Computed values

| compound | functional | remark | log10(k_des/s⁻¹) at 200 °C | log10(k_des/s⁻¹) at 300 °C | log10(k_des/s⁻¹) at 400 °C |
|---|---|---|---|---|---|
| CH3CCH adsorbed on Al/Ir-terminated IrAl(110) | detailed balance with unit sticking on rev-vdW-DF2 | this method missed its lab check on binding energies | -10.2 | -5.4 | -2.0 |
| CH3I on the Co/Si-terminated (100) surface of CoSi | detailed balance with unit sticking on optB88-vdW//rev-vdW-DF2 | the same calculation in rev-vdW-DF2 missed its lab check on binding energies | 4.8 | 6.5 | 7.7 |